DFT results

With GLLB-SC, we obtain for trigonal ordered Mg2Ge0.5Si0.5O4 (P3m1) (+1.6% uniaxial strain along [0001]) (remark: doubtful: the differences between the cells may be largely numerical noise or rounding) an average electron effective mass of 0.51 m₀. Calculations on AlGaAs2 (P3m1) with MS2 yield an average electron effective mass of 0.09 m₀. With PBEsol, we obtain for monoclinic ordered Mg0.5Cd0.5WO4 (P2) an average electron effective mass of 2.53 m₀. Calculations on W2Mo2S5Se3 (Cm) with PBE+D3(BJ) (remark: doubtful) yield an average electron effective mass of 0.55 m₀. Calculations on monoclinic MgMnO2 (C2/m) with r2SCAN yield an average electron effective mass of 0.38 m₀. Calculations on GeSiO4 (P21) (at 3 GPa) with PBE yield an average electron effective mass of 0.52 m₀. Calculations on BaSrHf2O6 (P4/mmm) (-1% biaxial strain in the (100) plane) with PBEsol yield an average electron effective mass of 0.45 m₀. With LAK, we obtain for YAlN2 (P4/mmm) an average electron effective mass of 0.13 m₀. Calculations on HfMoO5 (Pmn21) (+2.4% uniaxial strain along [010]) with PBE yield an average electron effective mass of 1.22 m₀. Measurements on unstrained SiC (zincblende, F-43m) find an electron mass of 0.31 m_e. Calculations on 3C-SiC (F-43m) (+3% biaxial strain in the (111) plane) with PBE+D3 yield an average electron effective mass of 0.30 m₀. Calculations on monoclinic SnCl4 (P2/c) with r²SCAN+D3(BJ) (remark: doubtful) yield an average electron effective mass of 0.83 m₀. With LDA+U, we obtain for monoclinic NbVMoO8 (Cm) (+2% uniaxial strain along [001]) an average electron effective mass of 1.13 m₀.